First-principles data

| crystal | symmetry | method | result |
|---|---|---|---|
| FePO4 | Pbca | r2SCAN+U | m_e* (DOS) 34 m_0; effective conduction band density of states (300 K) 4.9e+21 cm⁻³; energy of the next same-spin conduction band above the lowest conduction band 0.00 eV; hole mass 4.9 m_0; density of states effective mass of holes 3.9 m_0; VB effective density of states at 300 K 1.9e+20 cm⁻³ |
| SrCaMgSbAs | Cmc2_1 | r2SCAN+rVV10 | m_e* (DOS) 0.56 m_0; effective conduction band density of states (300 K) 1e+19 cm⁻³; CB1–CB2 separation 0.59 eV; hole mass 0.89 m_0; density of states effective mass of holes 1.3 m_0; VB effective density of states at 300 K 3.7e+19 cm⁻³ |